Calculated properties

According to r²SCAN, Ag₂Cd₃ (C2/m) has a formation energy of -0.04 eV per atom.
According to r²SCAN, Sm2ErGa2 (P4/mbm) has a volume of 26.0 Å³ per atom.
According to r²SCAN, B2 SmZn has a bulk modulus of 58 GPa.
According to r²SCAN+rVV10, BaMn₂O₄ (P2₁/c) has a formation energy of -2.47 eV per atom.
According to r²SCAN+rVV10, SrGa₂B₂O₇(1 1 0) surface (Cmcm) has an ionization potential of 6.57 eV.
At the r²SCAN level, MnCo₂Al₄(011̄5) surface (R3̄m) shows a work function of 4.52 eV.
At the PBEsol level, HoAuIn (P6̄2m) shows a mean surface energy of the equilibrium shape of 1.25 J/m², a flatness of the equilibrium shape of 1.141, an elongation of the equilibrium shape of 1, a sphericity of the equilibrium shape of 0.96 and a formation energy of a 5 nm particle of -0.588 eV per atom.
At the the study of a defect (r²SCAN+rVV10, against HSE06's band edges) level, lithium replacing magnesium (Li_Mg) in NiAs-type MgTe shows a defect's formation energy in mid-gap, under the growth that favours it of 0.02 eV.
According to r²SCAN+rVV10, Mg₂Cu₃Zn (P3̄m1) has a shear modulus of 39 GPa and a Young's modulus of 104 GPa.
At the the study of a defect (r²SCAN, against HSE06's band edges) level, interstitial Sn in SnTa2O6 (C2/c) shows a defect's formation energy in mid-gap, under the growth that favours it of 2.51 eV, an interstitial's formation energy in mid-gap, from its element of 2.51 eV and a defect's formation energy in mid-gap on its cheapest site, under the growth that favours it of 2.51 eV.
According to r²SCAN, Nd₂CoGe₂ (C2/m) has a density of 7.49 g/cm³, an energy above competing phases of 52 meV/atom and a states at Fermi level of 0.53 per eV per atom.
At the r²SCAN level, Y₂FeAl₃ (R3̄m) shows a net magnetic moment of 0.44 μB per atom.
At the r²SCAN level, the (012) surface of Ba2VO4 (P21/c) shows a surface energy of 0.66 J/m².
At the r²SCAN level, MgZn₃Te₄(1 0 3) surface (I4̄2m) shows a surface energy of 0.45 J/m².
According to r²SCAN, a dilute Sr solute in HfTa₅C₅ (C2/m) has a heat of solution of Sr of 3.17 eV, a heat of solution of Sr at saturation of 3.17 eV and a change of volume by one atom of Sr of 11.9 Å³.
According to r²SCAN+rVV10, Sr₂CdTeO₆ (Fm3̄m) has a net magnetic moment of 0.00 μB per atom.